compound; case; functional; remark; result
monoclinic (P21/c) ZrO2 with Y on 12.5% of the cation sites and compensating vacancies on 3.12% of the O sites, with the dopants clustered on neighbouring sites; unstrained Zr28Y4O62 supercell; r2SCAN+rVV10; -; "⟨Z*⟩ of Y 3.90 e; ⟨Z*⟩ of Zr 5.22 e; ⟨Z*⟩ of O -2.61 e"
Pca2₁ Hf0.5Zr0.5O2 with 6.25% Y on cation sites, compensated by vacancies on 1.56% of O sites; (001) film, biaxial strain ε = -1%, one quasi-random cation arrangement in a Hf15Zr15Y2O63 cell; r2SCAN+rVV10; -; "⟨Z*⟩ of Y 3.98 e; ⟨Z*⟩ of Hf 5.21 e; ⟨Z*⟩ of Zr 5.30 e; ⟨Z*⟩ of O -2.63 e"
tetragonal (P42/nmc) HfO2 with Y on 12.5% of the cation sites and compensating vacancies on 3.12% of the O sites; clamped to the polar phase's (001) plane at 0% biaxial strain, in its own lowest orientation, one quasi-random Hf28Y4O62 cell; r2SCAN+rVV10; the tetragonal cell is distorted, and is tetragonal only on average; "⟨Z*⟩ of Y 3.92 e; ⟨Z*⟩ of Hf 5.15 e; ⟨Z*⟩ of O -2.58 e"
yttrium-substituted tetragonal ZrO2 (P42/nmc) with a cation doping level of 6.25%, a compensating vacancy concentration of 1.56% of O sites and sequential dopant filling of adjacent cation layers parallel to (010) of the ferroelectric phase; unstrained Zr30Y2O63 supercell; r2SCAN+rVV10; -; "⟨Z*⟩ of Y 4.01 e; ⟨Z*⟩ of Zr 5.42 e; ⟨Z*⟩ of O -2.71 e"